cubic ordered Cd0.25Zn0.75Te (P-43m) was studied in DD-RSH-CAM with spin-orbit coupling, where its theoretical DD-RSH-CAM minimum direct gap minus fundamental gap equals 0.00 eV.
Within r2SCAN meta-GGA, rhombohedral Zr2Mn3Ni (R-3m) is found to have a volume of 16 Å^3/atom.
tetragonal U2CoAl4Ge2 (I4/mmm) was studied in r2SCAN meta-GGA, where its maximum local magnetic moment equals 2.35 Bohr magnetons, its spontaneous magnetization equals 0.00 T, its magnitude of the spin polarisation of the Fermi-level density of states equals 0.00 % and its E(lowest non-FM order) − E(FM) equals -61 meV per magnetic atom.
The (0 0 1) surface of orthorhombic PbHfS3 (Pnma) was studied in r²SCAN+rVV10, where its surface energy equals 0.3 J/m^2.
Within r²SCAN+U, the (2 1 0) surface of cadmium ferrite (CdFe2O4) (remark: may be polar) is found to have a surface energy of 1.4 J/m^2.
Within r2SCAN meta-GGA, the (3 3 1) surface of cubic Co2CrGa (Fm-3m) is found to have a surface energy of 2.5 J/m^2.
Aurivillius-phase strontium bismuth tantalate (Cmc21) was studied in HSE06 with spin-orbit coupling where it matters, over all directions, where its CBM effective mass equals 0.56 m_0.
monoclinic Ag3SeF2 (P21/c) was studied in r²SCAN+rVV10, where its ΔHf equals -0.8 eV/atom.
The (1 0 -2) surface of monoclinic Zr24P8H (P2) was studied in r²SCAN+rVV10, where its surface energy equals 2.1 J/m^2.
trigonal LaFeTeO6 (P312) was studied in HSE06 hybrid DFT, where its theoretical VBM–CBM gap equals 3.8 eV.
Within r2SCAN meta-GGA, orthorhombic TbNi4Si (Cmmm) is found to have a ΔHf of -0.6 eV/atom.
The (2 3 0) surface of orthorhombic ordered Mg0.75Zn0.25S (Pmn21) was studied in r2SCAN meta-GGA, where its surface energy equals 0.6 J/m^2.
Cu on Ga's site in Sr3Ga2O6 (I4/mmm) was studied in the study of a defect (r²SCAN, against HSE06's band edges), where its ΔHf of the defect at EF = E_VBM + Eg/2 in its most favorable growth limit equals 0.56 eV.
Within r2SCAN meta-GGA, the (1 0 -1) surface of monoclinic Ce3GeTe2 (C2/m) (remark: on (10−1), N next to Ce, H to Ce and Ge) is found to have an Ea(NH3(g) dissociative adsorption, r2SCAN) of 0.00 eV, an activation barrier Ea for NH3(ads) dissociation calculated with the r2SCAN functional of 0.98 eV, a r2SCAN transition-state energy for NH3 dissociation of 0.002 eV and a r2SCAN energy of NH3 fragments coadsorbed on neighboring sites of -0.65 eV.
Within r²SCAN+rVV10, rhombohedral MgCrN2 (R-3m) is found to have a ΔHf of -0.9 eV/atom.
cubic HfPtSi (F-43m) was studied in r2SCAN meta-GGA, where its theoretical VBM–CBM gap equals 1.4 eV.
Within r²SCAN+rVV10, triclinic NbCd7Sn8Sb8As8 (P1) is found to have a bulk modulus of 50 GPa.
Within r2SCAN meta-GGA, the (0 1 2) surface of triclinic ZrSn4O10 (P-1) is found to have a surface energy of 1.4 J/m^2.
orthorhombic KNd2CuS4 (Cmcm) was studied in HSE06 hybrid DFT (remark: 4f levels left out), where its theoretical minimum direct energy gap equals 1.86 eV.
Within r2SCAN meta-GGA, ZrPt5As (P4/mmm) is found to have a density of 16.28 g/cm^3, a crystal binding energy relative to isolated atoms of 6.02 eV/atom and a density of states at the Fermi level of 0.36 per eV per atom.
Within HSE06 hybrid DFT, tetragonal Hg2SnSe4 (I-4) is found to have a theoretical VBM–CBM gap of 1.0 eV.
orthorhombic ordered Mg0.5Zn0.5Se (Pmn21) was studied in an optimally tuned hybrid with spin-orbit coupling, where its theoretical VBM–CBM gap equals 3.8 eV.
Within r2SCAN meta-GGA, the (01-11) surface of trigonal Co2Al2Si (P-3m1) (spin-restricted) is found to have a surface energy of 2.0 J/m^2.
The (3 1 2) surface of tetragonal potassium tetraperoxoniobate (K3Nb(O2)4) (I-42m) was studied in r2SCAN meta-GGA (remark: may be polar), where its surface energy equals 0.6 J/m^2.
Within r²SCAN+U, LiVO(AsO4) (Pnma) is found to have a bulk modulus of 96 GPa.
thallium(I) nitrate-III (Pnma) was studied in r2SCAN meta-GGA, where its shear modulus μ equals 11 GPa and its Young's modulus of elasticity equals 28 GPa.
tetragonal TcBe4Cd3Sn8P16 (I-4) was studied in r2SCAN meta-GGA, where its volume equals 22 Å^3/atom.
Within r2SCAN meta-GGA, the neutral Hf vacancy (V_Hf) in tetragonal BaHfN2 (P4/nmm) (Hf-rich conditions) is found to have a ΔEf of 8.9 eV.
Ni5SiB (P4/mmm) was studied in r2SCAN meta-GGA, where its bulk modulus equals 243 GPa.
Within HSE06 hybrid DFT, the neutral O vacancy (V_O) in orthorhombic sodium gallate (NaGaO2) (Pna21) (O-rich conditions) is found to have a ΔEf of 4.4 eV.
orthorhombic potassium chlorite (KClO2) (Cmcm) was studied in HSE06 hybrid DFT, where its theoretical minimum direct energy gap equals 4.73 eV.
tetragonal PdAu6Zn2 (P42/mnm) was studied in r2SCAN meta-GGA, where its ΔHf equals -0.2 eV/atom.